r2SCAN meta-GGA run on Li8AlN [P3m1] finished: D_calc = 0.90 g/cm3, decomposition energy ΔE_d (compound minus competing phases) = 70 meV/atom, cohesive energy per atom = 2.36 eV per atom, density of states at the Fermi level = 0.37 per eV per atom
r2SCAN meta-GGA run on PaVB2 [Pnma] finished: D_calc = 10.05 g/cm3, decomposition energy ΔE_d (compound minus competing phases) = 232 meV/atom, cohesive energy per atom = 6.34 eV per atom, density of states at the Fermi level = 0.66 per eV per atom
r²SCAN+rVV10 run on Li2ZnBr4 (lithium zinc bromide) [Pmn21] finished: D_calc = 3.56 g/cm3, decomposition energy ΔE_d (compound minus competing phases) = 13 meV/atom, cohesive energy per atom = 2.96 eV per atom
DFT (PBEsol) run on CoCuSi4 [R-3m] finished: D_calc = 4.87 g/cm3, density of states at the Fermi level = 0.27 per eV per atom
r2SCAN meta-GGA run on ThZr(CN2)N2 [P3m1] finished: D_calc = 6.36 g/cm3, decomposition energy ΔE_d (compound minus competing phases) = 6 meV/atom, cohesive energy per atom = 6.78 eV per atom
DFT (PBEsol) run on ordered Na0.5Li1.5AuIn [P-4m2] finished: D_calc = 7.79 g/cm3, density of states at the Fermi level = 0.34 per eV per atom
r²SCAN+rVV10 run on LiICl2 [R-3m] finished: D_calc = 3.22 g/cm3, decomposition energy ΔE_d (compound minus competing phases) = 73 meV/atom, cohesive energy per atom = 2.54 eV per atom
r2SCAN meta-GGA run on YAl2C2 [P63/mmc] finished: D_calc = 4.30 g/cm3, cohesive energy per atom = 5.74 eV per atom, density of states at the Fermi level = 0.181 per eV per atom
r2SCAN meta-GGA run on NbO(AsO4) [P4/n] finished: D_calc = 4.67 g/cm3, decomposition energy ΔE_d (compound minus competing phases) = -49 meV/atom, cohesive energy per atom = 5.47 eV per atom
DFT (PBEsol) run on NbNi3 [P63/mmc] finished: D_calc = 9.39 g/cm3, density of states at the Fermi level = 0.56 per eV per atom
r²SCAN+rVV10 run on Sn2AsBr [R-3m] finished: D_calc = 5.75 g/cm3, decomposition energy ΔE_d (compound minus competing phases) = 89 meV/atom, cohesive energy per atom = 3.14 eV per atom, density of states at the Fermi level = 0.08 per eV per atom
DFT (PBE) run on NaLaGeI3Br3 [P3] finished: D_calc = 4.76 g/cm3, decomposition energy ΔE_d (compound minus competing phases) = 83 meV/atom, cohesive energy per atom = 3.12 eV per atom
r2SCAN meta-GGA run on LaCuBi2 [P4/nmm] finished: D_calc = 9.59 g/cm3, decomposition energy ΔE_d (compound minus competing phases) = 22 meV/atom, cohesive energy per atom = 3.73 eV per atom, density of states at the Fermi level = 0.34 per eV per atom
r2SCAN meta-GGA run on L21 Cu2HfAl finished: D_calc = 9.45 g/cm3, decomposition energy ΔE_d (compound minus competing phases) = 14 meV/atom, cohesive energy per atom = 4.79 eV per atom, density of states at the Fermi level = 0.28 per eV per atom
r2SCAN meta-GGA run on Fe2N (diiron nitride) [P63/mmc] finished: D_calc = 7.03 g/cm3, decomposition energy ΔE_d (compound minus competing phases) = 121 meV/atom, cohesive energy per atom = 4.69 eV per atom, density of states at the Fermi level = 0.20 per eV per atom [experiment: Fe2N (phase not stated): density = 7.08 g/cm³ (X-ray density)]
r2SCAN meta-GGA run on Li4SrN2 [Pmmm] finished: D_calc = 2.45 g/cm3, decomposition energy ΔE_d (compound minus competing phases) = 10 meV/atom, cohesive energy per atom = 3.05 eV per atom